DFT results

With GGA-PBEsol, we obtain for TiMo$_4$Cr$_3$N$_8$ in P3m1 (P = 4 GPa) a mean density of states in a window of roughly ±0.4 eV centred on E$_F$ of 0.528 states/eV per atom.